First-principles data

According to DFT-PBE, Be1 Cd2 S1 Se2(010) surface [Imm2] (12.3 Å film) has a surface energy of 0.31 J/m2.
At the DFT (LDA) level, C1b NiMnSb(110) surface (10.3 Å film) (remark: doubtful: it includes the strain energy of another functional's geometry) shows a surface energy of 1.58 J/m2.
According to DFT (LDA), Al1 As2 Ga2 P1(11-20) surface [P3m1] (7.9 Å film) (remark: doubtful: it includes the strain energy of another functional's geometry) has a surface energy of 0.88 J/m2.
According to PET-OMAD-S (machine-learned potential), Au1 Pd1(11-20) surface [R-3m] (7.1 Å film) has a surface energy of 1.60 J/m2.